Ta₂Cr₂TiC₅ [I4/mmm, tetragonal], lattice parameters set to Ta₂W₂TiC₅ values by DFT-r2SCAN => average distance from each atom to its closest neighbor 2.111 angstrom, ⟨dNN⟩ (Cr site, 6-fold coordination) 2.189 angstrom
NbN [Fm-3m], on the lattice of HfN by DFT-PBEsol => average distance from each atom to its closest neighbor 2.253 angstrom, ⟨dNN⟩ (Nb site, 6-fold coordination) 2.253 angstrom
ordered Cs₀.₅Rb₀.₅I [P-3m1, trigonal], lattice parameters set to CsRbBr₂ values by DFT-PBEsol => average distance from each atom to its closest neighbor 3.478 angstrom, ⟨dNN⟩ (I site, 6-fold coordination) 3.516 angstrom
ordered In₀.₅Ga₀.₅P [P3m1, trigonal], -2.25% (10-10) biaxial strain, out-of-plane dimension fixed by DFT-PBE => average distance from each atom to its closest neighbor 2.402 angstrom, d_min(In–first shell) 2.489 angstrom, longest center-to-vertex distance in the In coordination polyhedron 2.528 angstrom